Relaxed structures from a DFT study of interstitial N at the threading edge (a-type) dislocation in GaN (P63mc)

They can include metastable forms and reference structures, such as a clean host or a free molecule. Learned potentials proposed many of the starting structures, and made any amorphous part.

The defect in the dipole's cell (Ga340N341, charge -1), relaxed in r2SCAN:
681
Lattice="27.1075 0 -0.0001 1.6682 27.6389 -0.0003 0 0 10.3674" pbc="T T T"
Ga 26.199 0.344 -0.001
Ga 2.503 0.529 -0.001
Ga 24.297 8.4 -0.001
Ga 27.408 8.514 0.001
Ga 3.332 8.726 0
Ga 22.713 11.15 -0.001
Ga 25.774 11.239 0.002
Ga 1.67 11.452 -0.001
Ga 24.23 13.953 0.004
Ga 27.218 14.18 0.001
Ga 3.078 14.452 0.001
Ga 25.667 16.89 0.001
Ga 1.522 17.17 0.006
Ga 4.559 17.342 0.002
Ga 7.643 17.412 -0.001
Ga 21.354 19.502 0.009
Ga 26.965 19.882 0.01
Ga 2.929 20.054 0.004
Ga 6.057 20.152 0.001
Ga 20.684 22.427 0.019
Ga 24.846 22.483 0.021
Ga 2.55 25.43 0
Ga 24.075 19.491 0.081
N 23.312 21.289 0.08
N 18.034 8.446 1.944
N 21.161 8.378 1.946
N 24.298 8.402 1.948
N 27.411 8.523 1.948
N 14.946 8.597 1.942
N 3.339 8.743 1.94
N 11.933 8.812 1.933
N 6.164 9.152 1.893
N 9.12 9.197 1.885
N 19.646 11.192 1.937
N 22.711 11.157 1.939
N 25.766 11.248 1.942
N 16.617 11.349 1.937
N 1.661 11.466 1.941
N 13.627 11.559 1.935
N 4.591 11.781 1.926
N 10.694 11.835 1.92
N 7.637 11.929 1.919
N 21.188 13.924 1.926
N 24.223 13.959 1.934
N 18.189 14.095 1.929
N 27.208 14.187 1.941
N 15.21 14.319 1.933
N 3.063 14.469 1.939
N 12.232 14.537 1.931
N 6.102 14.633 1.934
N 9.184 14.654 1.932
N 22.711 16.626 1.912
N 19.743 16.811 1.916
N 25.675 16.882 1.937
N 16.786 17.078 1.928
N 1.521 17.18 1.947
N 13.787 17.27 1.933
N 4.559 17.352 1.943
N 7.644 17.42 1.94
N 10.734 17.39 1.937
N 21.354 19.538 1.887
N 18.447 19.824 1.916
N 27.001 19.879 1.95
N 15.424 19.994 1.93
N 2.95 20.058 1.947
N 12.336 20.116 1.939
N 6.066 20.152 1.946
N 9.206 20.172 1.944
N 20.606 22.46 1.907
N 17.359 22.617 1.942
N 14.096 22.786 1.945
N 10.851 22.881 1.95
N 19.442 0.163 1.959
N 22.792 0.161 1.964
N 16.048 0.319 1.956
N 26.201 0.314 1.963
N 2.505 0.498 1.963
N 12.658 0.503 1.958
N 5.907 0.668 1.967
N 9.27 0.674 1.966
N 17.813 2.929 1.957
N 21.128 2.877 1.957
N 24.448 2.915 1.96
N 0.716 3.053 1.962
N 14.454 3.078 1.957
N 4.134 3.248 1.967
N 11.052 3.275 1.964
N 7.596 3.452 1.979
N 19.516 5.628 1.953
N 22.769 5.615 1.955
N 16.251 5.72 1.954
N 26.045 5.681 1.958
N 2.264 5.836 1.963
N 12.94 5.888 1.958
N 5.68 6.108 1.974
N 9.53 6.162 1.97
N 24.129 19.467 1.98
N 24.94 22.462 1.982
N 28.191 22.67 1.953
N 4.354 22.821 1.954
N 7.607 22.893 1.953
N 22.779 25.005 1.97
N 19.299 25.212 1.956
N 26.259 25.213 1.962
N 2.56 25.404 1.96
N 15.912 25.384 1.95
N 12.563 25.547 1.955
N 5.923 25.557 1.96
N 9.246 25.61 1.959
Ga 23.436 21.221 2.411
Ga 19.848 18.666 2.52
Ga 19 21.624 2.52
Ga 20.978 24.188 2.548
Ga 19.464 2.012 2.584
Ga 22.79 2.01 2.588
Ga 26.162 2.146 2.592
Ga 16.102 2.153 2.585
Ga 2.46 2.332 2.595
Ga 12.715 2.343 2.588
Ga 5.893 2.522 2.597
Ga 9.297 2.532 2.594
Ga 21.139 4.717 2.588
Ga 17.864 4.771 2.586
Ga 24.419 4.755 2.59
Ga 0.634 4.884 2.592
Ga 14.555 4.913 2.586
Ga 4.024 5.079 2.598
Ga 11.172 5.113 2.591
Ga 7.584 5.314 2.633
Ga 19.577 7.468 2.59
Ga 22.738 7.454 2.591
Ga 25.895 7.518 2.594
Ga 16.438 7.558 2.589
Ga 1.909 7.658 2.596
Ga 13.345 7.709 2.589
Ga 4.936 7.871 2.597
Ga 10.345 7.917 2.59
Ga 21.17 10.213 2.59
Ga 24.264 10.237 2.593
Ga 18.088 10.283 2.589
Ga 15.053 10.44 2.587
Ga 27.332 10.359 2.595
Ga 3.231 10.582 2.592
Ga 12.062 10.651 2.585
Ga 6.148 10.947 2.59
Ga 9.146 10.982 2.586
Ga 19.647 13.02 2.584
Ga 22.715 12.981 2.588
Ga 25.774 13.076 2.594
Ga 16.637 13.19 2.582
Ga 1.661 13.305 2.594
Ga 13.654 13.404 2.583
Ga 4.622 13.596 2.593
Ga 10.68 13.645 2.588
Ga 7.647 13.727 2.59
Ga 21.184 15.737 2.573
Ga 24.252 15.775 2.587
Ga 18.196 15.932 2.571
Ga 27.227 16.019 2.599
Ga 15.23 16.166 2.579
Ga 3.083 16.298 2.596
Ga 12.23 16.365 2.586
Ga 6.115 16.452 2.593
Ga 9.182 16.472 2.59
Ga 22.684 18.424 2.561
Ga 25.66 18.692 2.648
Ga 16.89 18.927 2.569
Ga 1.469 19.02 2.598
Ga 13.849 19.105 2.58
Ga 4.527 19.182 2.595
Ga 7.639 19.248 2.59
Ga 10.758 19.22 2.586
Ga 26.622 21.683 2.611
Ga 15.688 21.818 2.564
Ga 2.753 21.881 2.59
Ga 12.449 21.947 2.579
Ga 5.995 21.982 2.588
Ga 9.224 22.004 2.585
Ga 24.593 24.252 2.601
Ga 17.566 24.443 2.559
Ga 28.01 24.486 2.588
Ga 4.272 24.65 2.589
Ga 14.202 24.619 2.576
Ga 7.593 24.728 2.587
Ga 10.89 24.718 2.584
Ga 22.782 26.882 2.58
Ga 19.379 27.032 2.577
Ga 26.197 27.041 2.59
Ga 2.503 27.232 2.591
Ga 15.984 27.217 2.58
Ga 5.902 27.396 2.59
Ga 12.601 27.39 2.585
Ga 9.256 27.456 2.589
Ga 7.655 8.442 2.718
N 23.295 21.321 4.413
N 19.46 2.039 4.55
N 16.104 2.177 4.549
N 21.139 4.734 4.546
N 17.865 4.787 4.545
N 24.419 4.776 4.548
N 14.562 4.929 4.546
N 19.579 7.468 4.537
N 22.737 7.456 4.539
N 25.89 7.519 4.539
N 16.446 7.552 4.534
N 1.893 7.651 4.535
N 13.368 7.695 4.529
N 4.905 7.849 4.526
N 10.384 7.889 4.518
N 7.661 8.149 4.511
N 21.168 10.202 4.532
N 24.269 10.227 4.535
N 18.082 10.268 4.53
N 27.341 10.344 4.535
N 15.047 10.418 4.529
N 3.241 10.565 4.532
N 12.055 10.63 4.525
N 6.165 10.902 4.508
N 9.134 10.941 4.503
N 19.636 12.998 4.522
N 22.718 12.964 4.526
N 25.79 13.057 4.532
N 16.619 13.163 4.524
N 1.675 13.29 4.536
N 13.637 13.379 4.526
N 4.639 13.571 4.526
N 10.666 13.621 4.52
N 7.649 13.706 4.519
N 21.176 15.706 4.506
N 24.268 15.747 4.519
N 18.17 15.894 4.511
N 27.222 16.016 4.541
N 15.215 16.14 4.524
N 3.091 16.279 4.536
N 12.218 16.345 4.527
N 6.119 16.437 4.531
N 9.178 16.457 4.528
N 22.726 18.372 4.482
N 19.768 18.584 4.466
N 16.878 18.9 4.516
N 1.453 19.002 4.543
N 13.845 19.09 4.528
N 4.523 19.172 4.541
N 7.637 19.241 4.537
N 10.755 19.211 4.534
N 18.988 21.601 4.525
N 15.697 21.817 4.534
N 5.993 21.989 4.547
N 9.226 22.009 4.543
N 12.454 21.95 4.54
N 21.003 24.247 4.539
N 17.565 24.467 4.536
N 14.202 24.638 4.543
N 7.595 24.746 4.55
N 10.891 24.734 4.547
N 19.384 27.056 4.549
N 15.982 27.246 4.547
N 22.794 2.041 4.552
N 26.165 2.181 4.553
N 2.463 2.368 4.557
N 12.714 2.372 4.553
N 5.896 2.548 4.566
N 9.296 2.554 4.564
N 0.631 4.91 4.551
N 4.023 5.108 4.56
N 11.178 5.136 4.556
N 7.593 5.325 4.591
N 25.594 18.721 4.572
N 26.579 21.69 4.564
N 2.742 21.887 4.552
N 24.568 24.315 4.559
N 28.007 24.52 4.553
N 4.274 24.674 4.552
N 22.781 26.926 4.554
N 26.2 27.08 4.555
N 2.508 27.27 4.555
N 5.907 27.425 4.556
N 12.599 27.415 4.552
N 9.257 27.478 4.555
Ga 19.445 0.185 5.176
Ga 22.798 0.186 5.177
Ga 16.055 0.335 5.176
Ga 26.197 0.341 5.183
Ga 2.503 0.528 5.183
Ga 12.661 0.528 5.176
Ga 5.906 0.688 5.182
Ga 9.271 0.692 5.179
Ga 17.815 2.947 5.176
Ga 21.129 2.893 5.177
Ga 24.45 2.938 5.179
Ga 0.714 3.081 5.181
Ga 14.459 3.098 5.176
Ga 4.133 3.279 5.182
Ga 11.054 3.304 5.177
Ga 7.596 3.46 5.181
Ga 19.518 5.635 5.177
Ga 22.769 5.624 5.178
Ga 16.257 5.726 5.173
Ga 26.04 5.694 5.179
Ga 2.256 5.85 5.176
Ga 12.949 5.894 5.168
Ga 5.68 6.132 5.172
Ga 9.526 6.19 5.166
Ga 18.036 8.437 5.179
Ga 21.161 8.374 5.18
Ga 24.297 8.399 5.183
Ga 27.408 8.514 5.185
Ga 14.952 8.58 5.178
Ga 3.332 8.727 5.184
Ga 11.945 8.788 5.177
Ga 6.199 9.097 5.163
Ga 9.095 9.142 5.157
Ga 22.713 11.148 5.183
Ga 19.641 11.18 5.18
Ga 25.774 11.238 5.186
Ga 16.609 11.329 5.177
Ga 1.668 11.454 5.184
Ga 13.619 11.537 5.176
Ga 4.612 11.756 5.178
Ga 10.677 11.807 5.174
Ga 7.639 11.906 5.175
Ga 21.184 13.91 5.178
Ga 24.232 13.949 5.185
Ga 18.176 14.07 5.174
Ga 27.214 14.186 5.188
Ga 15.198 14.297 5.173
Ga 3.077 14.452 5.185
Ga 12.218 14.517 5.177
Ga 6.108 14.62 5.182
Ga 9.178 14.639 5.18
Ga 22.716 16.609 5.171
Ga 19.728 16.766 5.161
Ga 25.65 16.905 5.207
Ga 16.78 17.056 5.168
Ga 1.518 17.171 5.191
Ga 4.557 17.342 5.188
Ga 13.78 17.252 5.176
Ga 7.641 17.412 5.183
Ga 10.729 17.38 5.181
Ga 21.311 19.272 5.228
Ga 23.999 19.648 5.16
Ga 18.468 19.79 5.161
Ga 26.96 19.885 5.206
Ga 15.437 19.982 5.171
Ga 2.923 20.054 5.191
Ga 12.34 20.111 5.177
Ga 6.055 20.152 5.186
Ga 9.204 20.171 5.182
Ga 24.739 22.439 5.195
Ga 20.64 22.473 5.18
Ga 17.39 22.632 5.158
Ga 28.14 22.681 5.195
Ga 4.335 22.832 5.185
Ga 14.112 22.796 5.171
Ga 7.603 22.904 5.181
Ga 10.855 22.891 5.177
Ga 22.8 25.049 5.178
Ga 19.315 25.213 5.168
Ga 26.241 25.228 5.193
Ga 2.548 25.428 5.184
Ga 15.923 25.403 5.17
Ga 5.918 25.577 5.182
Ga 9.246 25.627 5.18
Ga 12.567 25.564 5.175
N 19.442 0.159 7.144
N 22.792 0.165 7.146
N 16.059 0.3 7.14
N 26.203 0.318 7.146
N 2.506 0.498 7.147
N 12.661 0.499 7.142
N 9.271 0.672 7.149
N 17.813 2.927 7.14
N 21.126 2.876 7.141
N 24.448 2.917 7.144
N 0.717 3.055 7.146
N 14.458 3.071 7.141
N 11.053 3.273 7.147
N 19.515 5.628 7.137
N 22.769 5.615 7.138
N 16.251 5.718 7.138
N 26.045 5.683 7.142
N 2.264 5.838 7.147
N 12.942 5.885 7.142
N 18.034 8.446 7.128
N 21.161 8.379 7.13
N 24.298 8.404 7.131
N 27.411 8.526 7.131
N 14.946 8.596 7.126
N 3.337 8.748 7.124
N 11.933 8.811 7.116
N 6.162 9.154 7.076
N 9.12 9.198 7.069
N 19.645 11.192 7.12
N 22.71 11.159 7.123
N 16.617 11.35 7.121
N 25.764 11.254 7.126
N 1.655 11.477 7.126
N 13.627 11.559 7.118
N 4.589 11.785 7.11
N 10.693 11.835 7.104
N 7.636 11.93 7.102
N 21.185 13.925 7.109
N 24.218 13.967 7.117
N 18.19 14.096 7.113
N 27.191 14.216 7.128
N 15.21 14.319 7.116
N 3.057 14.475 7.123
N 12.232 14.538 7.115
N 6.098 14.635 7.118
N 9.183 14.654 7.116
N 22.696 16.622 7.085
N 19.744 16.816 7.093
N 25.62 16.95 7.137
N 16.787 17.077 7.11
N 1.503 17.193 7.13
N 13.787 17.27 7.117
N 4.549 17.353 7.127
N 7.64 17.42 7.124
N 10.733 17.391 7.121
N 21.304 19.507 7.072
N 23.938 19.701 7.113
N 18.444 19.811 7.092
N 26.955 19.903 7.137
N 15.424 19.996 7.112
N 2.924 20.055 7.133
N 12.335 20.117 7.122
N 6.056 20.151 7.131
N 9.203 20.172 7.128
N 20.801 22.351 7.094
N 24.819 22.465 7.123
N 17.394 22.613 7.115
N 28.16 22.668 7.147
N 4.342 22.817 7.14
N 14.106 22.785 7.127
N 7.604 22.892 7.137
N 10.853 22.88 7.133
N 22.777 25.023 7.148
N 19.33 25.156 7.133
N 2.558 25.404 7.144
N 15.922 25.375 7.133
N 12.566 25.545 7.138
N 5.921 25.556 7.144
N 9.246 25.609 7.142
N 5.907 0.668 7.151
N 4.134 3.248 7.151
N 7.596 3.452 7.163
N 5.68 6.11 7.158
N 9.531 6.161 7.154
N 26.26 25.223 7.152
Ga 22.354 21.095 7.664
Ga 18.966 21.59 7.742
Ga 26.503 21.714 7.746
Ga 19.461 2.01 7.769
Ga 22.79 2.012 7.771
Ga 16.107 2.143 7.769
Ga 26.163 2.149 7.775
Ga 2.46 2.332 7.778
Ga 12.717 2.34 7.772
Ga 5.893 2.522 7.78
Ga 9.297 2.531 7.778
Ga 21.138 4.717 7.772
Ga 17.863 4.769 7.77
Ga 24.419 4.756 7.774
Ga 0.634 4.886 7.776
Ga 14.556 4.908 7.77
Ga 4.025 5.08 7.782
Ga 11.173 5.112 7.775
Ga 7.585 5.314 7.817
Ga 19.577 7.468 7.773
Ga 22.737 7.454 7.775
Ga 25.895 7.52 7.777
Ga 16.438 7.557 7.773
Ga 1.908 7.66 7.78
Ga 13.346 7.708 7.773
Ga 4.934 7.874 7.78
Ga 10.345 7.917 7.773
Ga 21.17 10.213 7.774
Ga 24.264 10.239 7.777
Ga 18.087 10.283 7.773
Ga 15.053 10.44 7.771
Ga 27.33 10.364 7.779
Ga 3.226 10.589 7.775
Ga 12.062 10.651 7.768
Ga 6.146 10.949 7.773
Ga 9.145 10.983 7.77
Ga 19.646 13.018 7.77
Ga 22.713 12.982 7.774
Ga 25.769 13.084 7.778
Ga 16.637 13.191 7.768
Ga 1.648 13.322 7.776
Ga 13.653 13.404 7.767
Ga 4.616 13.6 7.777
Ga 10.679 13.645 7.772
Ga 7.644 13.729 7.774
Ga 21.176 15.731 7.768
Ga 24.243 15.777 7.781
Ga 18.194 15.929 7.762
Ga 27.191 16.064 7.779
Ga 15.229 16.164 7.764
Ga 3.067 16.306 7.779
Ga 12.229 16.365 7.77
Ga 6.108 16.454 7.776
Ga 9.18 16.473 7.773
Ga 22.724 18.389 7.752
Ga 19.785 18.632 7.768
Ga 25.518 18.822 7.767
Ga 16.874 18.921 7.76
Ga 1.423 19.032 7.784
Ga 13.846 19.106 7.766
Ga 4.509 19.184 7.776
Ga 7.632 19.248 7.773
Ga 10.755 19.221 7.77
Ga 15.693 21.816 7.754
Ga 2.728 21.881 7.77
Ga 12.452 21.947 7.763
Ga 5.988 21.982 7.771
Ga 9.223 22.004 7.769
Ga 21.026 24.207 7.758
Ga 24.575 24.224 7.759
Ga 17.569 24.439 7.759
Ga 28.002 24.487 7.769
Ga 4.268 24.648 7.771
Ga 14.204 24.618 7.762
Ga 7.592 24.727 7.771
Ga 10.89 24.717 7.768
Ga 22.787 26.891 7.768
Ga 19.391 27.008 7.764
Ga 26.197 27.044 7.772
Ga 2.502 27.232 7.774
Ga 15.987 27.211 7.766
Ga 5.902 27.395 7.774
Ga 12.602 27.389 7.769
Ga 9.256 27.455 7.772
Ga 7.653 8.443 7.901
N 22.079 21.246 9.626
N 19.46 2.039 9.734
N 22.794 2.042 9.736
N 16.103 2.177 9.731
N 26.166 2.183 9.737
N 2.463 2.368 9.741
N 12.714 2.372 9.736
N 5.896 2.548 9.749
N 9.296 2.554 9.748
N 21.139 4.734 9.73
N 17.865 4.787 9.729
N 24.419 4.777 9.732
N 0.631 4.91 9.734
N 14.562 4.93 9.73
N 4.023 5.108 9.744
N 11.178 5.137 9.739
N 19.58 7.468 9.721
N 22.736 7.456 9.722
N 25.889 7.519 9.722
N 16.447 7.553 9.718
N 1.893 7.651 9.718
N 13.368 7.696 9.712
N 4.906 7.848 9.709
N 10.385 7.889 9.702
N 7.661 8.149 9.695
N 21.168 10.204 9.716
N 24.268 10.227 9.718
N 18.083 10.27 9.714
N 27.341 10.345 9.719
N 15.048 10.42 9.713
N 3.242 10.564 9.714
N 12.056 10.63 9.708
N 6.166 10.902 9.692
N 9.134 10.941 9.686
N 19.639 13.002 9.706
N 22.718 12.966 9.71
N 25.787 13.059 9.715
N 16.625 13.168 9.708
N 1.678 13.287 9.716
N 13.639 13.379 9.71
N 4.64 13.571 9.709
N 10.667 13.621 9.704
N 7.649 13.706 9.702
N 21.181 15.716 9.693
N 24.259 15.751 9.707
N 18.189 15.907 9.698
N 27.235 16.007 9.716
N 15.219 16.14 9.708
N 3.093 16.279 9.718
N 12.22 16.345 9.71
N 6.121 16.437 9.714
N 9.179 16.457 9.712
N 22.73 18.392 9.659
N 19.806 18.612 9.676
N 25.625 18.705 9.696
N 16.881 18.898 9.701
N 1.458 19.004 9.727
N 13.846 19.09 9.712
N 4.526 19.172 9.722
N 7.638 19.241 9.72
N 10.756 19.211 9.717
N 18.938 21.608 9.693
N 26.574 21.696 9.73
N 15.686 21.819 9.716
N 2.744 21.886 9.733
N 5.993 21.989 9.73
N 9.225 22.009 9.726
N 12.451 21.951 9.722
N 20.994 24.273 9.718
N 24.569 24.309 9.739
N 17.563 24.471 9.724
N 28.009 24.522 9.738
N 14.201 24.639 9.726
N 4.274 24.674 9.735
N 7.595 24.747 9.733
N 10.89 24.734 9.73
N 22.786 26.928 9.741
N 19.38 27.057 9.728
N 26.2 27.086 9.739
N 15.981 27.247 9.73
N 2.508 27.271 9.738
N 5.907 27.426 9.74
N 12.598 27.415 9.735
N 9.257 27.478 9.738
N 7.593 5.325 9.775
Ga 9.526 6.191 10.35
Ga 6.199 9.097 10.347
Ga 9.095 9.142 10.341
Ga 19.442 0.183 10.357
Ga 22.797 0.188 10.363
Ga 16.056 0.335 10.358
Ga 12.66 0.529 10.36
Ga 5.906 0.688 10.365
Ga 9.271 0.692 10.363
Ga 17.814 2.947 10.359
Ga 21.129 2.893 10.361
Ga 24.45 2.938 10.363
Ga 0.714 3.082 10.365
Ga 14.459 3.099 10.359
Ga 4.133 3.279 10.365
Ga 11.054 3.305 10.36
Ga 7.596 3.461 10.365
Ga 19.518 5.636 10.36
Ga 22.769 5.624 10.362
Ga 16.257 5.727 10.357
Ga 26.04 5.694 10.362
Ga 2.256 5.85 10.359
Ga 12.949 5.895 10.352
Ga 5.68 6.132 10.355
Ga 18.036 8.439 10.362
Ga 21.161 8.375 10.364
Ga 14.953 8.581 10.361
Ga 11.945 8.789 10.36
Ga 19.642 11.183 10.364
Ga 16.611 11.333 10.361
Ga 13.62 11.537 10.359
Ga 4.612 11.756 10.362
Ga 10.678 11.808 10.357
Ga 7.64 11.906 10.358
Ga 21.187 13.919 10.363
Ga 18.183 14.082 10.358
Ga 15.2 14.297 10.358
Ga 12.219 14.517 10.361
Ga 6.109 14.62 10.365
Ga 9.179 14.639 10.363
Ga 22.709 16.643 10.365
Ga 19.75 16.806 10.357
Ga 16.787 17.057 10.354
Ga 13.783 17.252 10.36
Ga 10.73 17.379 10.364
Ga 18.476 19.799 10.351
Ga 15.441 19.983 10.356
Ga 12.341 20.112 10.361
Ga 9.205 20.171 10.365
Ga 17.389 22.628 10.351
Ga 28.149 22.681 10.361
Ga 4.337 22.833 10.366
Ga 14.108 22.796 10.355
Ga 7.603 22.904 10.364
Ga 10.854 22.891 10.361
Ga 22.782 25.044 10.364
Ga 19.328 25.206 10.361
Ga 26.246 25.239 10.365
Ga 15.923 25.404 10.356
Ga 5.919 25.578 10.365
Ga 9.246 25.627 10.363
Ga 12.566 25.565 10.359
